Calculated properties

Crystal; Space group; Method; High-frequency dielectric constant; Refractive index n; Birefringence δ; Normal-incidence reflectance below the band gap; Electronic dipole polarizability [Å³ per formula unit]; Highest infrared-active longitudinal optical mode frequency [1/cm]
monoclinic Na3GdBr6; P2_1/c; r2SCAN+rVV10 and HSE06; 3.06; 1.75; 0.012; 0.074; 28.1; 224